First-principles data

Calculations on Cu_1 on Ru(10-10) with r2SCAN+rVV10 (remark: this method missed its lab check on metal adatoms; the slab's magnetism may be an artefact) yield an adsorption energy from the free atom (negative if bound) of -3.990 eV.

Calculations on P_1 on Cu(111) with RPBE (remark: not checked against measurements) yield an adsorption energy from the free atom (negative if bound) of -3.291 eV.